With PBEsol, we obtain for a (001)-oriented surface of orthorhombic TaPt₂Pd (No. 59) (14.5 Å slab) a surface energy of 2.1 J/m².
Calculations on a (112̄0)-oriented surface of rhombohedral FeCo₂Ni (No. 160) (3.7 Å slab) with PET-OMat-S (machine-learned potential) yield a surface energy of 2.4 J/m².
Calculations on a Pb atom occupying an In lattice site (PbIn) in cubic Pt₇In (No. 225) (substitution level 1/4) with r2SCAN+SOC (remark: doubtful: it includes the strain energy of another functional's geometry) yield a substitution energy of 1.5 eV.
With EAM (force field), we obtain for monoclinic Pd₂Cu₃Ag₂ (No. 8) a volume of 14 Å³ per atom.
Calculations on a sheet of Mg2Al2S2Se3 (P-3m1) (2 layers) with HSE06+D3 yield an ionization potential of 5.3 eV.
With PBEsol, we obtain for a neutral Pt-on-Ag antisite defect (PtAg) in tetragonal ZrPt₆Ag (No. 123) (supercell size: 32 atoms, reference: pure elements) a formation energy of 0.0 eV.
With r2SCAN, we obtain for a neutral Si-on-Pt antisite defect (SiPt) in rhombohedral Ca₂PtSi (No. 160) (28-site supercell) a mean outward shift of the defect site's first shell of neighbours of -0.021 Å and a largest shift of a host atom of 0.067 Å.
With PBEsol, we obtain for orthorhombic Ga₅PAs₃Sb (No. 44) a bulk modulus of 68 GPa.
Calculations on a neutral Zn-on-Y antisite defect (ZnY) in tetragonal YZnIn₆ (No. 123) (supercell size: 32 atoms, reference: pure elements) with MACE-MPA-0 (machine-learned potential) yield a formation energy of 2.0 eV.
Calculations on the (11-20) surface of MgLa2NbO6 (R-3) (5.7 Å film) with HSE06 (remark: doubtful: it includes the strain energy of another functional's geometry) yield a surface energy of 0.9 J/m².
Calculations on a neutral Ca-on-Pd antisite defect (CaPd) in tetragonal CaPdGa₂Ge (No. 107) (supercell size: 25 atoms, reference: pure elements) with r2SCAN yield a formation energy of 2.7 eV.
Calculations on a Cd atom occupying an In lattice site (CdIn) (site 1 of 2) in rhombohedral KInCl₃ (No. 146) (substitution level 1/8) with r2SCAN+D3(BJ) (remark: doubtful) yield a substitution energy of 0.8 eV.
Calculations on ZrRuIrAl (F-43m) with HSE06 yield a calculated smallest direct gap of 0.749 eV.
With PBEsol, we obtain for tetragonal Ba₂CuZn₇ (No. 115) (remark: doubtful: it relaxed to a cell whose proportions differ from the given one's by over 8%) a density of states within about 0.4 eV of the Fermi level of 0.616 states/eV per atom.
Calculations on a Pt atom occupying an Y lattice site (PtY) in CrB-type YSi (25% Pt doping) with r2SCAN yield a density of states within about 0.4 eV of the Fermi level of 0.507 states/eV per atom.
With r2SCAN, we obtain for an Al atom occupying a Zn lattice site (Al_Zn) in rhombohedral VZn₃Ga₃ (No. 166) (substitution level 1/12) a lattice constant a of 5.296 Å, a lattice constant c of 13.47 Å, a mean distance from the doped site to its 10 nearest neighbours of 2.701 Å and a change in volume per atom of 0.230 %.
Calculations on a Cu atom occupying an Ag lattice site (CuAg) in cubic Zr₃Ag (No. 223) (substitution level 1/8) with PBEsol yield a substitution energy of 0.2 eV.
With PBEsol, we obtain for a (010)-oriented surface of monoclinic Sc₅AsSe₅ (No. 12) (8.1 Å slab) a surface energy of 0.5 J/m².
With r2SCAN, we obtain for a Br atom occupying an O lattice site (BrO) in 3R-AgGaO₂ (12.5% Br doping) a lattice constant a of 3.027 Å, a lattice constant c of 20.73 Å, a mean distance from the doped site to its 4 nearest neighbours of 2.458 Å and a change in volume per atom of 13.88 %.
Calculations on a (001)-oriented surface of monoclinic Pd₄Cu₃In₂ (No. 12) (15.9 Å slab) with HSE06 yield a density of states within about 0.2 eV of the Fermi level of 0.246 states/eV per atom.
Calculations on Y5InAl4 (P4/mmm) with PBEsol yield a lowest optical phonon at the zone centre (negative if imaginary) of 60.17 cm⁻¹.
With r2SCAN, we obtain for a (010)-oriented surface of wurtzite-derived BeSiN₂ (14.4 Å slab) a surface energy of 2.6 J/m².
With MGGAC, we obtain for a Te atom occupying a Bi lattice site (TeBi) in orthorhombic Ca₄NBiSe (No. 63) (substitution level 1/4) a calculated widest gap near the Fermi level of 1.538 eV and a calculated gap between filled and empty levels of 0.000 eV.
Calculations on a neutral Y vacancy (VY) (site 2 of 2) in tetragonal Y₃Pd₁₂Ag (No. 123) (supercell size: 32 atoms, reference: pure elements) with PBEsol yield a formation energy of 5.4 eV.
Calculations on a (0001)-oriented surface of rhombohedral Cr₃Fe (No. 166) (6.4 Å slab) with PBEsol yield a mean distance to the nearest neighbour of 2.279 Å, a distance between the film's outermost nuclei of 5.477 Å and a shortest distance between two atoms of 2.172 Å.
Calculations on a Sn atom occupying a Sb lattice site (SnSb) in hexagonal SrPdSb (No. 194) (substitution level 1/8) with r2SCAN+rVV10 yield a density of states within about 0.4 eV of the Fermi level of 0.627 states/eV per atom.
Calculations on a (112̄0) surface slab of RaO (ca. 12 Å thick, outermost radium exchanged for barium) with HSEsol+SOC yield an ionization potential of 2.7 eV.
With HSE06, we obtain for a neutral O vacancy (VO) (4-fold site) in monoclinic BaPbHgO₂Br₂ (No. 8) (28-site supercell) a mean outward shift of the defect site's first shell of neighbours of -0.433 Å and a largest shift of a host atom of 0.448 Å.
With r2SCAN+SOC, we obtain for tetragonal HfRh₄Ga₃ (No. 123) a density of states within about 0.4 eV of the Fermi level of 0.346 states/eV per atom.
With vdW-DF3-opt1, we obtain for a (100)-oriented surface of tetragonal KHI₂ (No. 140) (7.9 Å slab) an electron affinity of 2.4 eV.
With r2SCAN+rVV10, we obtain for a neutral Ti-on-Ni antisite defect (TiNi) in tetragonal HfTiNi₂Cu₂In₂ (No. 115) (supercell size: 32 atoms, reference: pure elements) a formation energy of 1.5 eV.
Calculations on orthorhombic La₂SnO₅ (No. 55) with r2SCAN0 yield a calculated widest gap near the Fermi level of 5.003 eV and a calculated gap between filled and empty levels of 5.003 eV.